First-principles data

Q: What does r²SCAN+D3(BJ)-ATM give for Mg2Zn2SSe3 [P3m1] (+2% uniaxial strain along [11-20], other dimensions held)?
A: The strain energy is 2.563 meV atom⁻¹ and the uniaxial normal stress (compression negative) is 1.730 GPa.

Q: What does r²SCAN+D3(BJ) give for rhombohedral MgSnBr₆ [R3̄, #148] ((0001) in-plane biaxial strain of +3%, no out-of-plane cell relaxation)?
A: The strain energy is 8.186 meV atom⁻¹ and the direction-averaged in-plane stress σip (positive for tension) is 1.398 GPa.